Computed values

| crystal | space group | system | experiment | functional | result |
|---|---|---|---|---|---|
| ScFePd | Imma, orthorhombic | - | - | SCAN | magnetic moment per atom 0.83 μ_B/atom |
| Th2InH4 | I4/mcm, tetragonal | - | - | MACE-MPA-0 (machine-learned potential) | formation energy per atom -0.52 eV per atom |
| aluminum telluride | P6_1, hexagonal | at 2 GPa | Al2Te3 (defect wurtzite) at ambient pressure: density 4.5 g/cm³ | LDA | a-axis lattice constant 7.171 Å; lattice constant c 19.21 Å; ρ 5.087 g cm⁻³; mean NN distance 2.587 Å; mean distance d_avg of the 3 nearest atoms from the Te site 2.669 Å |
| alpha-germanium telluride | R3m, rhombohedral | - | formation enthalpy -7.8 kcal/mol (298 K) | RPBE | formation energy per atom -0.09 eV per atom |